DFT results

| Crystal | Symmetry | System | Functional | Result |
|---|---|---|---|---|
| Ir2MgCa2 | Immm | (001)-oriented surface | DFT (r2SCAN) | surface energy per unit area 0.94 J m⁻² |
| CoCa15S16 | I4/mmm | - | DFT (r2SCAN) | average volume per atom 22.6 A^3/atom |
| Na7LiLu8S16 | R-3m | - | hybrid DFT (HSE06) | formation enthalpy -2.01 eV/atom |
| Ca15CrS16 | I4/mmm | - | DFT (r2SCAN) | average volume per atom 22.7 A^3/atom |
| Y3Os8B6 | Fmmm | - | r2SCAN+rVV10 | average volume per atom 13.5 A^3/atom |
| MgLu8Na7S16 | R-3m | - | hybrid DFT (HSE06) | crystallographic density Dx 5.13 g cm⁻³; decomposition energy (negative if stable) 24 meV per atom |
| OsSc2Li | Fm-3m | (110)-oriented surface | DFT (r2SCAN) | surface energy per unit area 1.58 J m⁻² |
| YGeI | P-3m1 | - | r2SCAN+rVV10 | interlayer sliding barrier 1.22 meV/Å²; sliding barrier ΔE_slide (larger value if there are two inequivalent gaps) 1.22 meV/Å² |
| La2SbSe | P4/mmm | - | r2SCAN+rVV10 | net magnetization 0.00 Bohr magnetons per atom |
| wurtzite gallium mononitride | P63mc | point defect C_N | the study of a defect (r2SCAN, against HSE06's band edges) | E_f(defect) at EF = (EV + EC)/2 for the most favorable chemical potentials 2.03 eV |
| AlPa3 | I4/mmm | - | r2SCAN+rVV10 | net magnetization 0.00 Bohr magnetons per atom |
| InAu2Sc | Fm-3m | - | DFT (r2SCAN) | rigidity modulus 25 GPa; Young's modulus 71 GPa |